Calculations on an In atom (bonded to 5 O at 2.12 to 2.19 Å) in amorphous oxide of In and Zn in the atomic ratio 1:1 (defect-free, quenched sample 7) with HSE06 on r²SCAN geometries (remark: such values missed their lab check, which had only other elements; a learned potential made the glass) yield a quadrupole coupling constant C_Q of ¹¹⁵In of 184 MHz.
Calculations on an In atom (bonded to 5 O and 1 H; to 6 O without the defect; 2.13 Å from the defect) at an O vacancy holding two H (charge +2; as one H on metal and a hydroxyl; the missing O was bonded to 4 In; nearest metals In at 2.0 Å, In at 2.3 Å, In at 2.4 Å, In at 2.9 Å and In at 4.0 Å) in amorphous form of In2O3 with LAK on r²SCAN geometries (remark: such values missed their lab check, which had only other elements; a learned potential made the glass) yield a quadrupole coupling constant C_Q of ¹¹⁵In of -229 MHz.
Calculations on an In atom (bonded to 7 O; 3.92 Å from the defect) at interstitial H (charge -1; as a hydroxyl; nearest metals In at 2.4 Å, Zn at 2.4 Å, In at 2.5 Å, Ga at 2.6 Å and In at 3.1 Å) in amorphous In-Ga-Zn oxide (In:Ga:Zn = 3:2:1) with LAK on r²SCAN geometries (remark: such values missed their lab check, which had only other elements; a learned potential made the glass; metals trap two of the electrons, and in HSE06 such forms are almost never as stable as charge +1) yield a quadrupole coupling constant C_Q of ¹¹⁵In of 169 MHz.
Calculations on an In atom (bonded to 5 O and 1 H; to 5 O without the defect; 2.05 Å from the defect) at an O vacancy holding one H (charge +1; as H on metal; the missing O was bonded to 1 In and 2 Ga; nearest metals Ga at 1.8 Å, Ga at 1.9 Å, In at 2.1 Å, Ga at 3.0 Å and Ga at 3.3 Å) in amorphous In-Ga oxide (In:Ga = 1:2) with r2SCAN meta-GGA (remark: such values missed their lab check, which had only other elements; a learned potential made the glass) yield a quadrupole coupling constant C_Q of ¹¹⁵In of 275 MHz and a ηQ of 0.44.
Calculations on an In atom (bonded to 4 O; to 5 O without the defect; 2.35 Å from the defect) at an O vacancy holding one H (charge +1; as H on metal; the missing O was bonded to 2 In, 1 Ga and 1 Zn; nearest metals In at 2.0 Å, Zn at 2.1 Å, In at 2.4 Å, Ga at 3.0 Å and Ga at 3.3 Å) in amorphous indium gallium zinc oxide with an atomic ratio of In:Ga:Zn = 1:3:2 with HSE06 on r²SCAN geometries (remark: such values missed their lab check, which had only other elements; a learned potential made the glass) yield a quadrupole coupling constant C_Q of ¹¹⁵In of 268 MHz.
Calculations on an In atom (bonded to 6 O; 3.90 Å from the defect) at interstitial H (charge -1; as H on metal; nearest metals Ga at 1.7 Å, In at 1.9 Å, Ga at 3.0 Å, In at 3.2 Å and In at 3.4 Å) in amorphous oxide of In and Ga in the atomic ratio 2:1 with HSE06 on r²SCAN geometries (remark: such values missed their lab check, which had only other elements; a learned potential made the glass; the structure isn't a minimum in HSE06; usually not the lowest form at this charge; the sign means little, as η is near 1) yield a quadrupole coupling constant C_Q of ¹¹⁵In of 94 MHz.
With r2SCAN meta-GGA, we obtain for an In atom (bonded to 6 O at 2.09 to 2.31 Å) in amorphous oxide of In and Zn in the atomic ratio 1:5 (defect-free, quenched sample 5) (remark: such values missed their lab check, which had only other elements; a learned potential made the glass) a quadrupole coupling constant C_Q of ¹¹⁵In of 192 MHz and a ηQ of 0.78.
Calculations on an In atom (bonded to 4 O and 1 H; to 5 O without the defect; 1.91 Å from the defect) at an O vacancy holding one H (charge -1; as H on metal; the missing O was bonded to 1 In and 3 Ga; nearest metals In at 1.5 Å, Ga at 1.7 Å, Ga at 2.1 Å, Ga at 2.7 Å and Ga at 3.0 Å) in amorphous oxide of In and Ga in the atomic ratio 1:1 with HSE06 on r²SCAN geometries (remark: such values missed their lab check, which had only other elements; a learned potential made the glass; metals trap two of the electrons, and in HSE06 such forms are almost never as stable as charge +1; includes a lasting rearrangement of the glass) yield a quadrupole coupling constant C_Q of ¹¹⁵In of 285 MHz.